DFT results

When tetragonal Pb₂BiF₇ (I4) (element: F, temperature: 800, vacancies: 0) is calculated with PET-MAD corrected by r2SCAN, by classical dynamics (remark: the mean slope of a curved Arrhenius plot, from simulated cells that differ widely), the activation energy for F diffusion in the perfect crystal from MD with a DFT-corrected potential is 0.58 eV.